ClF8Ta [Pcca, #54] by r²SCAN+rVV10 shifted to the HSE06 gap => long-wavelength index of refraction 1.58, high-frequency dielectric constant 2.49, refractive index at a wavelength of 589 nm 1.60, birefringence Δn at long wavelengths 0.089, birefringence at 589 nm 0.094, Abbe number V_d 48
Pr2Se5U [Pnma, #62] by r²SCAN+rVV10 => n-type DOS effective mass 1.1 m_e, CB effective density of states at room temperature 3e+19 per cm³, energy separation to the next conduction band of the same spin 0.28 eV, hole mass 1.9 m_e, density of states effective mass of holes 2.8 m_e, effective density of states at the valence band edge at room temperature 1.1e+20 per cm³
F8Na2V3 [C2/m, #12] by r²SCAN+U shifted to the HSE06 gap => direct absorption edge (α = 1 μm⁻¹) 5.12 eV, calculated absorption threshold measured from the band-gap energy 1.63 eV, direct absorption edge (α = 10 μm⁻¹) 5.73 eV, direct absorption coefficient at 589 nm 0.00 per μm, ideal solar cell efficiency for a 0.5 μm thick absorber with direct absorption only 0.0 %
Ca5LaMg4 [P4/mmm, #123] by DFT (r2SCAN) => mean Bader atomic volume of calcium 19.0 Å3, mean Bader atomic volume of lanthanum 56.5 Å3, mean Bader atomic volume of magnesium 45.6 Å3